Simulation summary

[r2SCAN] Hf2AlSi2 (hafnium aluminum silicide) (space group Immm), rhodium dissolved at low concentration (remark: it replaces Al; with a chemical potential of -0.01 eV for the replaced atom): E_sol relative to the pure solute element = -2.45 eV
[r2SCAN] Y5Si4 (yttrium silicide) (space group Pnma), zirconium dissolved at low concentration (remark: it replaces Y; with a chemical potential of -0.44 eV for the replaced atom): E_sol relative to the pure solute element = -0.51 eV
[r2SCAN] C54 titanium disilicide, molybdenum dissolved at low concentration (remark: it replaces Ti; with a chemical potential of -1.59 eV for the replaced atom): E_sol relative to the pure solute element = -1.45 eV
[r2SCAN] MoN (molybdenum mononitride) (space group P63/mmc), platinum dissolved at low concentration (remark: it replaces Mo; with a chemical potential of 0.0 eV for the replaced atom): E_sol relative to the pure solute element = 3.32 eV
[r2SCAN] MnAl12 intermetallic (space group Im-3), silicon dissolved at low concentration (remark: it replaces Al; with a chemical potential of 0.0 eV for the replaced atom): E_sol relative to the pure solute element = 0.32 eV
[r2SCAN] NbPd2 intermetallic (space group Immm), silicon dissolved at low concentration (remark: it replaces Pd; with a chemical potential of -0.63 eV for the replaced atom): E_sol relative to the pure solute element = -0.63 eV
[r2SCAN] MnFeGe (manganese iron germanide) (space group P-3m1), dilute Ge-site B (remark: with a chemical potential of -0.2 eV for the replaced atom): E_sol relative to the pure solute element = 0.44 eV
[r2SCAN] AlB2-type tantalum diboride (space group P6/mmm), dilute Ta-site Nb (remark: with a chemical potential of -1.32 eV for the replaced atom): E_sol relative to the pure solute element = -1.58 eV